Simulation summary

AgSc5Se4S4 (space group Imm2) / N12 / heat of formation -1.45 eV atom⁻¹
TcNa2I6 (space group R-3), 2D sheet, 1 ML / vdW-DF3-opt1 / heat of formation -0.77 eV atom⁻¹
RhLiSe2 (space group P-3m1) / DFT (PBEsol) / heat of formation -0.76 eV atom⁻¹
Y3ScAl2In2N8 (space group P2/m) / DFT (PBEsol) / heat of formation -1.11 eV atom⁻¹
ordered Hf0.5Zr0.5S0.5Se1.5 (space group Cm) / r2SCAN+D3(BJ) / heat of formation -1.64 eV atom⁻¹
MnSnPb (space group Ima2) / MACE-MPA-0 (machine-learned potential) / heat of formation 0.12 eV atom⁻¹
Zr3GeS2Se6 (space group P1) / r2SCAN+D3(BJ) (remark: doubtful: it includes the strain energy of another functional's geometry) / heat of formation -1.23 eV atom⁻¹
Al3CuSc2YGe2 (space group Amm2) / DFT (PBEsol) / heat of formation -0.68 eV atom⁻¹
Bi2Ca2Sr2S (space group I4/mmm) / HSE06 hybrid DFT (remark: doubtful: it includes the strain energy of another functional's geometry) / heat of formation -1.40 eV atom⁻¹
Bi2Ge3O9 (space group P63/m) / DFT-LDA (remark: doubtful: it includes the strain energy of another functional's geometry) / heat of formation -1.84 eV atom⁻¹
ordered GaSe0.75S0.25 (space group C2/m) / r2SCAN+D3(BJ) / heat of formation -0.72 eV atom⁻¹
BiAuPd4Mg2 (space group R-3m) / r2SCAN+SOC (remark: doubtful: it includes the strain energy of another functional's geometry) / heat of formation -0.45 eV atom⁻¹
ordered SnW0.5Mo0.5S4 (space group P-6m2) / rVV10 / heat of formation -0.47 eV atom⁻¹
Pd4WV (space group P4/mmm) / DFT-LDA (remark: doubtful: it includes the strain energy of another functional's geometry) / heat of formation -0.18 eV atom⁻¹
IrMo3Ta4 (space group Pmmm) / PET-OMAD-S (machine-learned potential) / heat of formation -0.32 eV atom⁻¹
ordered ScTa0.5Nb0.5O4 (space group P2) / DFT (PBEsol) / heat of formation -3.24 eV atom⁻¹